Computed values

(Al + Ta)-doped rutile TiO2 (8-f.u. cell, Ti sites substituted with 1 Al and 1 Ta), film orientation: (001), biaxial strain: 0%, space group: Cm, configuration: lowest in energy found, axes: ideal rutile with a ≤ b, conditions: single domain, 0 K, fixed strain | GGA-PBEsol (remark: the same calculation in r2SCAN+rVV10 missed its lab check; the cell is polar, so this may be a frozen ferroelectric's response; r2SCAN+rVV10 missed a lab check of how strain shifts anatase's soft mode; undoped rutile TiO2 comes out much too soft) | polarization induced by 1 MV/cm (normal to the film, in the softer sense): 9.66 μC/cm² | energy density stored at 1 MV/cm (normal to the film, in the softer sense): 4.84 J/cm³
gaseous La(SH)2⁻, singlet, anion of: bis(sulfanyl)lanthanum | ωB97X-D3(BJ) (remark: a ground state's spin is unsure) | La-S distance (center to ligand): 2.715 Å | S-La-S angle: 135 degrees
Σ25(534)[11-2] symmetric tilt GB in fcc Rh | RPBE (remark: not checked against measurements) | work of separation: 2.90 J/m²
bare Ru(0001), tricarbonyl(trimethylenemethane)ruthenium adsorbed on a full inhibitor layer of CF3COOH (bound by CF3COOH → C2O2F3* + ½ H2; 6.3 per nm²), less one molecule per cell,, 1.57 nm² cell | r2SCAN+rVV10 | shortest distance from the molecule's C to an inhibitor's F: 2.99 Å | height of the precursor's Ru above the undisturbed layer's top heavy atom: 3.8 Å | net Bader charge of the adsorbed molecule: 0.03 e
second intermediate in the aqueous oxidation of the Si-Si bond of SiH2(OH)-Si(GeH3)3 (a cluster model of SiGe) by H2O2, 3 further explicit waters, etchant at 1 mol/L, multistep oxidation; at this point: adduct | ωB97M-V/SMD//B3LYP-D4 | Si-Si Wiberg bond order (bond to the leaving group): 0.94 | intrinsic atomic orbital charge on the central Si: 0.84 e | intrinsic atomic orbital charge on the leaving Si: -0.08 e
a-HfO2 (6.7 OH/nm²), dimethylbis(methylcyclopentadienyl)hafnium adsorbed on a full inhibitor layer of aniline (bound by aniline + OH* → C6H6N* + H2O; 4.2 per nm²), surface cell area 1.19 nm², p = 10 Pa | transition-state theory on optB88-vdW//r2SCAN+rVV10 (remark: not checked against measurements; crowded by its periodic images; one patch of a glass that a learned potential made; with estimated vibrations) | log10 of the equilibrium fractional coverage by the intact molecule, ignoring reactions (250 °C): -6.1
ScF3(100), fivefold site, reaction Sc* + F* + Zn(C2H5)2(g) → Sc(C2H5)* + ZnF(C2H5)(g) at a top Sc atom (originally bonded to 5 F), lateral cell area of 1.62 nm² | RPBE//r2SCAN+rVV10 (remark: not checked against measurements) | reaction energy of the ligand's uptake: 2.00 eV
α-cristobalite SiO2(101) with 4.9 Q³ silanols/nm², C atom (in C5MoO5; bonded to O and Mo; C-O 1.15 Å, C-Mo 2.04 Å; one of 4 alike) of the adsorbed product of the step Mo(CO)6 → Mo(CO)5* + CO, adsorption density 0.61 nm⁻² | r2SCAN+rVV10 (remark: the product may have lower forms) | height above the adsorbate-free surface's top heavy atom: 1.1 Å
CHCC(O)CCHCHC* → CCHCHCC(C)O* + CH* on Ir(111) | RPBE//rev-vdW-DF2 (remark: not checked against measurements) | reaction energy (each species adsorbed separately): -0.35 eV
low-density amorphous InGaZnO4 (5.24 g/cm³), O atom (bonded to 1 Ga and 3 Zn; 3.07 Å from the defect) at an O vacancy holding two H (charge +2; as one H on metal and a hydroxyl; the missing O was bonded to 2 In and 2 Zn; nearest metals Zn at 1.9 Å, Zn at 2.0 Å, In at 2.3 Å, In at 2.7 Å and Ga at 3.5 Å) | r²SCAN (remark: such values missed their lab check; a learned potential made the glass; the sign means little, as η is near 1) | quadrupole coupling C_Q of ¹⁷O: 2.97 MHz | field-gradient asymmetry η: 0.99
rock salt Ga0.75Sc0.25N with Gd on 4.17% of the cation sites, stress-free, one quasi-random Ga34Sc12Gd2N48 cell | LDA (remark: not checked against measurements) | lattice constant a: 4.293 Å
hydroxylated w-ZnO(10-10) with terminal OH, bridging OH and H2O coverages of 3.0, 3.0 and 3.0 nm⁻² respectively, band of the torsion of OH2 bonded to Zn (mixed with the bend of OH bonded to Zn; 4 modes per cell), lateral cell size 1.3 nm² | r2SCAN+rVV10 (remark: such values missed their lab check in r2SCAN+rVV10) | harmonic wavenumber of the band's lowest mode: 796 cm-1 | harmonic wavenumber of the band's highest mode: 809 cm-1
gaseous Cu(NEt2), name: (diethylamido)copper | ωB97X-D3(BJ) | zero-point energy: 3.754 eV
Mo(N(CH3)2)3 adsorbed on Mo(111) | optB88-vdW//rev-vdW-DF2 (remark: the same calculation in rev-vdW-DF2 missed its lab check) | formation energy (against Mo(s), CH4(g), NH3(g) and H2(g)): 1.71 eV
non-crystalline Ga-Zn oxide of metal composition Ga:Zn = 1:1, O atom (bonded to 1 Ga and 3 Zn at 1.84 to 2.03 Å), pristine, quenched model 1 | r²SCAN (remark: such values missed their lab check; a learned potential made the glass) | quadrupole coupling C_Q of ¹⁷O: 1.84 MHz | field-gradient asymmetry η: 0.85
surface reaction H2* + F* → HF* + H* on the Si-terminated Mo3Si(110) surface | harmonic transition-state theory on optB88-vdW//rev-vdW-DF2 (remark: the same calculation in rev-vdW-DF2 missed its lab check on barriers) | log10 of the forward rate constant in s⁻¹ (200 °C, per site at unit coverages): -0.4 | log10 of the forward rate constant in s⁻¹ (300 °C, per site at unit coverages): 2.2 | log10 of the forward rate constant in s⁻¹ (400 °C, per site at unit coverages): 4.0 | log10 of the backward rate constant in s⁻¹ (300 °C, per site at unit coverages): 13.1
unpassivated, adsorbate-free Si(001) surface, 2×1, reaction SiH3Cl(g) → SiH2Cl* + H* (dissociative adsorption) at the two atoms of one dimer (bare Si and bare Si), 2.36 nm² slab cell | r2SCAN+rVV10 (remark: not checked against measurements) | adsorption energy before reaction (negative if bound): -0.48 eV | reaction energy (from the separated reactants to the product): -2.35 eV
gaseous bis(tert-butyl)tellurium (Te(tBu)2), C atom (bonded to 3 C and Te; one of 2 alike), molecule in vacuo | r2SCAN on r2SCAN+rVV10 geometries | Bader charge of C (ground state): -0.16 e | Bader charge of C (with the core hole, counting its charge): -1.08 e
aqueous cleavage of the Si-Si bond of SiF-Si under the dimer of a nine-atom cage cut from Si(100) and capped with H (a cluster model of silicon) by F⁻, 3 extra explicit H2O, [etchant] = 1 M, associative pathway | ωB97M-V/C-PCM//B3LYP-D4 (remark: this method missed its lab check; rough, as its top isn't a saddle) | Gibbs energy barrier at 25 °C (largest rise from the reactants or any minimum reached first): 57.8 kJ/mol | log10 of the Eyring rate per bond in s⁻¹ (25 °C, 1 mol/L of etchant): 2.7
amorphous In2O3, O atom (bonded to 3 In at 2.02 to 2.42 Å), defect-free, quenched sample 2 | HSE06 on r2SCAN geometries (remark: such values missed their lab check; a learned potential made the glass) | quadrupole coupling C_Q of ¹⁷O: 5.30 MHz
Si dangling bond (backed by two Si and one O) with added H near the interface of HfO2/SiO2 on Si(001) (model 2), 0.6 Å deep in Si, interface 1, top SiO2/Si(001) interface | HISS (remark: one site in one model; shallow levels aren't counted; a lower structure may be missing) | stable charge across the gap of Si: 0.00 e
interstitial H near the a-Al2O3/a-InGa3Zn2O8 interface, within amorphous Al2O3, 0.6 Å off interface 1, attached to 1 O in charge state q = +1, to 2 O in charge state q = -1 | HISS (remark: one site in one model; the H stays a proton, with its electrons on the stack's own atoms; the same calculation in HSE06 missed its lab check) | effective correlation energy U (charge 0): -3.32 eV
interstitial oxygen in amorphous indium gallium zinc oxide (In:Ga:Zn = 4:2:3), site of a peroxide dumbbell at defect charge 0, one O lying 1.92 Å from Ga and 2.08 Å from Zn, its partner 1.94 and 1.99 Å from two Zn atoms, Fermi level at EC, half of one O2 molecule as reference | DD-PBE0 (remark: a learned potential made the glass; not checked against measurements, and a related check on crystals missed; a single hole may be bound too weakly; one site in one model) | formation energy (charge -1): 0.30 eV
non-crystalline In-Zn oxide of metal composition In:Zn = 1:2, H atom (neighbours Zn at 1.68 Å (which has 3 O), Zn at 1.74 Å (4 O), In at 1.95 Å (3 O); nearest O at 2.49 and 2.65 Å) at an O vacancy holding two H (charge 0; as two H on metals; the missing O was bonded to 4 In; nearest metals In at 2.3 Å, In at 2.6 Å, In at 2.6 Å, In at 2.8 Å and Zn at 3.0 Å) | HSE06 on r2SCAN geometries (remark: such values missed their lab check, which had only other elements; a learned potential made the glass) | quadrupole coupling C_Q of ²H: -0.058 MHz | field-gradient asymmetry η: 0.21
a-Al2O3 (7.2 OH/nm²), reaction Mo(CO)6 → Mo(CO)5* + CO at a full inhibitor layer of 2,2,6,6-tetramethyl-3,5-heptanedione (enol) (bound by Hthd + OH* → C11H19O2* + H2O; 1.8 per nm²), less one molecule per cell,, surface cell area 1.11 nm², p = 10 Pa | transition-state theory on HSE06-D3(BJ)//r2SCAN+rVV10 (remark: not checked against measurements; one patch of a glass that a learned potential made; the slab has a lower form; with estimated vibrations) | log10 of the net rate per site in s⁻¹, ignoring competing reactions (150 °C): -6.9 | log10 of the net rate per site in s⁻¹, ignoring competing reactions (250 °C): -5.7 | log10 of the net rate per site in s⁻¹, ignoring competing reactions (350 °C): -4.9
amorphous oxide with a metal composition of In:Ga:Zn = 1:3:6, Zn atom (bonded to 4 O; 3.70 Å from the defect) at interstitial H (charge -1; as a hydroxyl; nearest metals Zn at 2.4 Å, Zn at 2.5 Å, Zn at 2.6 Å, Ga at 2.6 Å and Zn at 3.0 Å) | r²SCAN (remark: not checked against measurements; a learned potential made the glass; metals trap two of the electrons, and in HSE06 such forms are almost never as stable as charge +1; includes a lasting rearrangement of the glass; without the cell's charged background, about 0.2 eV higher per unit of positive charge; with the core hole its sign may differ) | initial-state Zn 1s binding-energy shift (relative to its element's mean in the defect-free film): -0.26 eV | initial-state Zn 1s binding-energy shift (relative to the same atom without the defect): -0.16 eV
AuAl2 (Fm-3m), fluorite-type structure, in tension along [110], other stresses relaxed | r²SCAN | true tensile stress (at 1% tensile strain): 1.27 GPa | true tensile stress (at 2.5% tensile strain): 3.45 GPa | true tensile stress (at 5% tensile strain): 7.14 GPa | true tensile stress (at 7.5% tensile strain): 10.7 GPa | true tensile stress (at 10% tensile strain): 13.7 GPa | true tensile stress (at 12.5% tensile strain): 15.3 GPa
oxygen vacancy (V_O) in amorphous indium gallium zinc oxide with In:Ga:Zn = 5:1:6, model 7 (162 atoms/cell), Fermi level at EC, reservoir ½O2 | HSE06 (relaxed in HSE06) (remark: a learned potential made the glass; not checked against measurements; the highest saddle's energy is only estimated; corrected for the glass's own relaxation) | lowest formation energy plus long-range migration barrier (charge +2): 2.67 eV
non-crystalline In-Zn oxide of metal composition In:Zn = 2:1, Zn atom (bonded to 5 O at 1.94 to 2.14 Å), pristine, quenched model 1 | r²SCAN (remark: such values missed their lab check; a learned potential made the glass; the sign means little, as η is near 1) | quadrupole coupling C_Q of ⁶⁷Zn: -10.7 MHz | field-gradient asymmetry η: 0.96
the reaction CH2CH* → CH2* + CH* on Al/Ni-terminated NiAl(110) | r2SCAN+rVV10//rev-vdW-DF2 (remark: the same calculation in rev-vdW-DF2 missed its lab check) | activation barrier from the adsorbed reactant: 1.18 eV
C2H2 adsorbed on a bare TiN(100) slab, not dissociated, surface concentration 0.86E14 cm-2 | vdW-DF2 | shortest bond from adsorbate C to surface Ti: 2.18 Å
CaCu5 (P6/mmm) | r²SCAN | lattice constant a: 5.048 Å | lattice constant c: 4.002 Å [expt.: a = 5.1, c = 4.08 Å (Zn5Ca type)]